DFT results

| Crystal | Space group | System | Theory | Remark | Result | lab value |
|---|---|---|---|---|---|---|
| berndtite (stannic sulfide) | P-3m1, No. 164 | 2D form, 2 monolayers | HSE06 | - | IP 7.32 eV | SnS2 (P-3m1): ionisation energy 6.44 eV (single crystal, 300 K, slight surface contamination, possible band bending, XPS) |
| CoRu | P4/mmm, No. 123 | - | PBE | doubtful | magnetization M 0.41 μB/atom | - |
| Ta<sub>4</sub>WTiC<sub>6</sub> | C2/m, No. 12 | (010) slab, film 9.4 angstroms in thickness | SevenNet-0 (machine-learned potential) | - | E<sub>surf</sub> 2.79 J/m2 | - |
| WAs | I4<sub>1</sub>md, No. 109 | (110) slab, film 4.7 angstroms in thickness | AM05 | - | electronic density of states near the Fermi level (within about 0.2 eV) 0.585 states/eV per atom | - |